Calculated properties

formula	space group	case	functional	remark	result
gaseous Rh(acac)(C4H6)	-	name: (acetylacetonato)(butadiene)rhodium	G0W0@ωB97X-D3(BJ)//ωB97X-D3(BJ)	not checked against measurements	binding energy of occupied level 7 (counted from the highest, with levels of like energy grouped) 10.8 eV; binding energy of occupied level 8 (counted from the highest, with levels of like energy grouped) 11.9 eV; binding energy of occupied level 9 (counted from the highest, with levels of like energy grouped) 12.2 eV; binding energy of occupied level 10 (counted from the highest, with levels of like energy grouped) 12.8 eV; binding energy of occupied level 11 (counted from the highest, with levels of like energy grouped) 13.2 eV; binding energy of occupied level 12 (counted from the highest, with levels of like energy grouped) 13.5 eV
the aqueous cleavage of the Al-P bond of AlCl2(H2O)-PH2 (a cluster model of AlP) by OH⁻	-	3 further explicit waters, etchant at 1 mol/L, hydrolysis	ωB97M-V/SMD//B3LYP-D4	this method missed its lab check; a lower path may exist; the metal has fewer neighbors than in many solids, so may react far more easily than its film; the metal may hold too few waters; ωB97M-V's barriers on metals are below measured ones	gas-phase electronic part of the Gibbs energy barrier at 25 °C 70.3 kJ/mol; continuum solvation part of the Gibbs energy barrier at 25 °C -22.7 kJ/mol; zero-point part of the Gibbs energy barrier at 25 °C -5.4 kJ/mol; thermal enthalpy part of the Gibbs energy barrier at 25 °C -2.8 kJ/mol; entropic (-TΔS) part of the Gibbs energy barrier at 25 °C 6.7 kJ/mol
aqueous cleavage of the B-O bond of BF2-OSi(OH)3 (a cluster model of borosilicate glass) by HO2⁻ (keeping its O-O bond)	-	associative attack at 1 molar etchant, with 3 more water molecules included explicitly	PBE0-D3(BJ)/SMD//B3LYP-D4	this method missed its lab check	Gibbs energy of the reactant complex relative to the separated reactants (25 °C) -28.7 kJ/mol; Gibbs energy of the first intermediate relative to the separated reactants (adduct, 25 °C) -111.6 kJ/mol; Gibbs energy of the second intermediate relative to the separated reactants (adduct, 25 °C) -46.4 kJ/mol; Gibbs energy of the product complex relative to the separated reactants (25 °C) -100.6 kJ/mol
amorphous Ga-Zn-O with Ga:Zn = 1:1	-	O atom (bonded to 3 Ga and 1 Zn; 3.78 Å from the defect) at interstitial H (charge -1; as a hydroxyl; nearest metals Zn at 2.2 Å, Zn at 2.3 Å, Ga at 2.4 Å, Ga at 2.5 Å and Zn at 2.6 Å)	r2SCAN meta-GGA	not checked against measurements; a learned potential made the glass; metals trap two of the electrons; includes a lasting rearrangement of the glass; without the cell's charged background, about 0.2 eV higher per unit of positive charge; with the core hole its sign may differ	initial-state O 1s binding-energy shift (relative to its element's mean in the defect-free film) 0.87 eV; initial-state O 1s binding-energy shift (relative to the same atom without the defect) -0.19 eV
non-crystalline HfO2 carrying 6.7 OH per nm² of surface	-	Br atom (bonded to Hf of the surface; accepting an H bond from O) of reacted SiBr4 (split into Br3Si (on O) and Br (on Hf)), adsorbed at an areal density of 0.84/nm²	PBEsol ΔSCF on r2SCAN+rVV10 geometries	not checked against measurements; one small patch, and a learned potential made the glass; other products may be lower	core-level Br 3d5/2 binding-energy shift (relative to Br bonded to Si in gaseous SiBr4) -3.70 eV
4H-SiC(0001):H (1 ML H on the top Si layer) after substitution of 9.2 H nm⁻² by Br	-	removal of one surface atom as CBr4(g), 0.98 nm² surface cell	rev-vdW-DF2//r2SCAN+rVV10	not checked against measurements; a rebuilt layer, which a real surface needn't reach; an upper bound; on the hexagonally stacked one of this polytype's two terraces	removal energy (at the easiest site found, with any ligands taken from the surface) 8.90 eV
Ru(0001) (clean)	-	band of the W-Cl stretch of Cl bonded to Ru and W (one mode per cell) at the reacting site after the step WCl4* → WCl3* + Cl* (earlier: WCl5 dissociates at its bond to Cl), cell area 1.0 nm²	r2SCAN+rVV10	not checked against measurements; the product may have lower forms	infrared intensity (per cell, field normal to the surface) 1.8 km/mol
a bilayer of GaSe-type Ga2SSe (S-Ga-Ga-Se from the bottom) on H-MoTe2 in AbA CbbC stacking	-	sites lettered from the bottom, anions in capitals, strained to a common lattice	HSE06-D3(BJ) on r2SCAN+rVV10 geometries	not checked against measurements; sensitive to the layer spacing, which this method didn't relax	energy relative to AbA BaaB stacking 10.99 meV per unit cell
HBr on unpassivated Si(111) (2×2) with adatoms and rest atoms	-	undissociated, 0.65 molecules/nm²	r2SCAN+rVV10	at best metastable, as a reacted form is lower in r2SCAN+rVV10	deformation energy of the surface 0.06 eV; deformation energy of the adsorbate 0.40 eV; interaction energy of the deformed adsorbate and surface -0.89 eV; nonlocal dispersion term of the adsorption energy -0.08 eV; zero-point energy change on adsorption -0.02 eV; highest harmonic wavenumber of the adsorbate 912 cm-1
Ta3N5 (tantalum nitride)	Cmcm	Re on the Ta site, occupying 8f with 6 N neighbours at an average 2.09 Å	DD-RSH-CAM	-	highest stable charge 2 e; lowest stable charge -1 e
amorphous Ga-Zn oxide (Ga:Zn = 1:2)	-	Ga atom (with a share of the trapped electrons; neighbours O at 1.83, 1.90 and 1.91 Å; nearest metal Ga at 2.48 Å; 1.43 Å from the defect) at an O vacancy (charge 0; the missing O was bonded to 3 Ga; nearest metals Ga at 1.4 Å, Ga at 1.7 Å, Ga at 2.4 Å, Zn at 3.4 Å and Zn at 3.7 Å)	HSE06 on r2SCAN geometries	such values missed their lab check; a learned potential made the glass; includes a lasting rearrangement of the glass	quadrupole coupling C_Q of ⁷¹Ga -26.6 MHz; field-gradient asymmetry η 0.57
bare m-ZrO2(-111) surface	-	C atom (in C5H7O2; bonded to O and 2 C; one of 2 alike) of reacted acetylacetone (enol) (split into C5H7O2 (on Zr) and H (on O)), adsorbed at an areal density of 0.75/nm²	HSE06 ΔSCF on r2SCAN+rVV10 geometries	not checked against measurements; other products may be lower	core-level C 1s binding-energy shift (relative to C bonded to O and 2 C in gaseous Hacac, C-O 1.25 Å, C-C 1.43 to 1.50 Å) -0.70 eV